With LDA, we obtain for Ru4Al3Ge3 (Cmmm) a computed band gap of 0.00 eV.

Calculations on the (010) surface of Ba4SbBr5 (C2/m) (4.9 Å film) with HSE06 yield an electron affinity of 2.36 eV.

Calculations on a neutral Te monovacancy (site 1 of 2) in Pt4TiSe8Te2 (P3m1) (supercell size: 45 atoms) with HSE06+D3(BJ) yield a net spin moment of the cell of 0.221 μB and a largest spin moment on one atom of 0.087 μB.

With PBEsol, we obtain for the (110) surface of BeCu (Pm-3m) (20.7 Å film) a density of states within about 0.2 eV of the Fermi level of 0.259 states/eV per atom.

Calculations on a (100)-oriented surface of Nb7Ta (I4/mmm) (4.6 Å thick film) with HSE06 yield a computed band gap of 0.00 eV.

Calculations on Ti3Co2Au3 (P-62m) with PBEsol yield a density of states within about 0.4 eV of the Fermi level of 0.735 states/eV per atom.

Calculations on a (0001)-oriented surface of AlZn3V3 (P63/m) (8.7 Å thick film) with PBEsol yield a work function of 4.52 eV.

With PBEsol+DMFT, we obtain for P substituting for O (4-fold site) in orthorhombic LaTiO3 (Pnma) (1 in 24) a largest lasting moment of a d shell in the paramagnet of 0.465 μB and a largest instantaneous moment of a d shell of 1.366 μB.

Calculations on a (10-10)-oriented surface of CoV2BaO8 (P-3) (13.4 Å thick film) with r2SCAN yield an electron affinity of 6.70 eV.

Calculations on Na substituting for Hf (site 1 of 2) in Hf5TiN6 (R32) (1 in 20) with r2SCAN yield a lattice constant a of 5.391 Å, a lattice constant c of 16.17 Å, a mean distance from the doped site to its 6 nearest neighbours of 2.331 Å and a change in volume per atom of 0.031 %.

With PET-OMat-S (machine-learned potential), we obtain for V4Ru4Ni5 (I4/m) a volume of 12.5 Å³ per atom.

With r2SCAN+SOC, we obtain for a (010)-oriented surface of Ga2IrLa5 (Pbam) (6.0 Å thick film) a work function of 2.61 eV.

With HSE06, we obtain for the (010) surface of M-type GdTaO4 (C2/c) (16.5 Å film) a magnetic moment of 1.17 μB per atom.

With PBEsol, we obtain for TaSi2C3 (Cmc21) a density of states within about 0.4 eV of the Fermi level of 0.264 states/eV per atom.

Calculations on Pt3RhRu4 (P4mm) with LDA yield a density of states within about 0.2 eV of the Fermi level of 1.136 states/eV per atom.

Calculations on Zn3CdGa2N2O4 (P1) with PBEsol yield a volume of 12.3 Å³ per atom.